DFT results

- Σ3 (112)[1-10] symmetric tilt grain boundary in rock-salt TaC: DFT (r2SCAN) radius of the largest interstitial hole, to the nearest nucleus 2.01 Å